Calculated properties

Li2B2S5 in Cmcm by r2SCAN → B/G 2.20, longitudinal elastic wave velocity (vl) 4.27 km/s, transverse speed of sound 2.27 km/s, vm 2.54 km/s, Debye temperature 279 K, theoretical minimum κL 0.67 W/mK
BaIn7 in P4/mmm by r2SCAN → imaginary part of the interband dielectric function at 0.5 eV 86, imaginary part of the interband dielectric function at 0.75 eV 45, imaginary part of the interband dielectric function at 1 eV 28, imaginary part of the interband dielectric function at 1.25 eV 24, imaginary part of the interband dielectric function at 1.5 eV 25, imaginary part of the interband dielectric function at 2 eV 27